Simulation summary

1. Al2CdS4 (space group No. 82), at a pressure of 4 GPa: DFT (r2SCAN) (remark: doubtful) hole effective mass mh* harmonically averaged over directions 0.575 m_e
2. Mn2Ca2Sr2O7 (space group No. 14): PBE+U magnetization M 0.61 Bohr magnetons per atom
3. LuYSi2O7 (space group No. 5): RPBE hole effective mass mh* harmonically averaged over directions 2.738 m_e
4. Al2Ni2CoTi (space group No. 38): DFT (r2SCAN) density of states within about 0.2 eV of the Fermi energy 0.595 states/eV per atom
5. Sn2CuAu (space group No. 164), +1.5% strain applied along the [1-100] axis: DFT-PBEsol volume 20.3 Å^3/atom
6. AlRu (space group No. 166): PET-OMat-S (machine-learned potential) relative total energy (P213 phase taken as zero) 102.8 meV atom⁻¹
7. olivine-type CoLiAsO4: PBE+U magnetization M 0.00 Bohr magnetons per atom
8. AgMn3N (space group No. 115), (001) plane strained biaxially by +1%: PET-OMat-S (machine-learned potential) (remark: doubtful) elastic strain energy 1.370 meV atom⁻¹, average in-plane stress (tensile positive) 1.686 GPa